Calculations on a freestanding sheet of stannous selenide with WC yield an electron affinity of 3.61 eV.

Calculations on a sheet of NaBiCl4 (+1% biaxial strain in its plane) with PBEsol+D3 yield an electron affinity of 4.71 eV.

Calculations on a sheet of GaTeCl with PW91 yield an electron affinity of 4.28 eV.

Calculations on a freestanding sheet of platinum(IV) selenide (biaxially strained in plane by -0.75%) with PBEsol+SOC yield an electron affinity of 4.30 eV.

With AM05, we obtain for a sheet of WMoS4 (+1% uniaxial strain along a shortest lattice vector) an electron affinity of 3.99 eV.

With r2SCAN meta-GGA, we obtain for a freestanding sheet of Sb2SeTe2 an electron affinity of 4.34 eV.

Calculations on a sheet of WMo2S4TeSe with LAK (remark: doubtful) yield an electron affinity of 3.48 eV.

With DFT (PBE), we obtain for a freestanding sheet of ordered In0.5Ga0.5Te (remark: doubtful) an electron affinity of 4.16 eV.

Calculations on a freestanding sheet of arsenious oxide with r2SCAN meta-GGA yield an electron affinity of 1.59 eV.

With HSE06@PBE, we obtain for a freestanding sheet of ordered PbS0.5Se0.5 (+1% in-plane uniaxial strain perpendicular to the shortest lattice vector) (remark: doubtful) an electron affinity of 2.90 eV.

Calculations on a freestanding sheet of ordered MoS0.5Se1.5 (+3% uniaxial strain along the shortest lattice vector) with LAK (remark: doubtful) yield an electron affinity of 3.84 eV.

Calculations on a freestanding sheet of S2Se2SnZr (-1% uniaxial strain along the shortest lattice vector) with LAK (remark: doubtful) yield an electron affinity of 6.17 eV.

Calculations on a sheet of Ga4N3Cl3 with DFT (PBEsol) (remark: doubtful) yield an electron affinity of 4.21 eV.

With DFT (PBE), we obtain for a freestanding sheet of ordered W0.5Mo0.5SSe an electron affinity of 4.00 eV.

Calculations on a freestanding sheet of plumbous oxide (biaxially strained in plane by +2%) with DFT-LDA yield an electron affinity of 2.53 eV.

Calculations on a freestanding sheet of SbScSeTe2 with r2SCAN meta-GGA (remark: doubtful) yield an electron affinity of 4.08 eV.